{"formula": "low quartz (SiO2)", "case": "(H_i–As_Si) defect complex, charge +1, spin 1/2, about C1 symmetry, nucleus: As with 4 O at 1.71 to 2.20 Å, part of the defect and with the most spin", "xc": "HSE", "remark": "this charge is never the stable one; the isotropic part lacks core polarization; in a test radical the isotropic part was over 25% off the all-electron value", "principal HFCC A(⁷⁵As), smallest in magnitude [MHz]": 4002, "arsenic-75 hyperfine tensor eigenvalue with the middle absolute value [MHz]": 4024, "arsenic-75 hyperfine tensor eigenvalue with the largest absolute value [MHz]": 4354}
{"formula": "GaAs", "case": "point defect V_As, charge 0, spin 1/2, about Cs symmetry, nucleus: As with 4 Ga at 2.44 to 2.51 Å, 5.99 Å from the atom with the most spin, mean of 2 alike", "xc": "HSE", "remark": "this charge is never the stable one; the isotropic part lacks core polarization; in a test radical the isotropic part was over 25% off the all-electron value", "principal HFCC A(⁷⁵As), smallest in magnitude [MHz]": 106, "arsenic-75 hyperfine tensor eigenvalue with the middle absolute value [MHz]": 107, "arsenic-75 hyperfine tensor eigenvalue with the largest absolute value [MHz]": 128}